Ga migration by the vacancy mechanism in TiAlN2 in I41/amd (an ordered alloy, on N's site, paired with a vacancy of N) was studied in PBEsol on r2SCAN geometries (remark: not checked against measurements; activation energies built on it missed their lab check), where its migration barrier in all three dimensions equals 3.38 eV and its highest saddle-point energy for solute jumps, relative to the most stable solute–vacancy pair equals 0.93 eV.
diffusion of the Mo vacancy in bulk tetragonal MoSi2 was studied in r2SCAN+rVV10 (remark: the same calculation in r2SCAN missed its lab check), where its diffusion barrier equals 5.95 eV.
Within RPBE on r2SCAN geometries, interstitial Ag diffusion in TiSi in Pnma (b < c < a) (remark: not checked against measurements) is found to have an activation energy for migration in the [010] direction of 1.67 eV, a migration barrier in all three dimensions of 2.05 eV, a formation energy of the highest transition state for Ag migration, referenced to bulk Ag of 6.60 eV, an energy cost of the true interstitial over the most stable form, where it replaces a host atom on its site of 0.25 eV and an interstitial migration energy Em along a path that never takes a substitutional site of 1.43 eV.
Re diffusion via vacancies in NbAl3 in I4/mmm (starting from Re_Al + V_Al, lowest-energy pair with Re moved to the Nb site) was studied in DFT (r2SCAN) (remark: not checked against measurements; an upper bound; activation energies built on it missed their lab check), where its migration energy in the (001) plane equals 1.75 eV, its upper-bound activation energy for migration in three dimensions equals 2.13 eV and its highest saddle-point energy for solute jumps, relative to the most stable solute–vacancy pair equals 1.57 eV.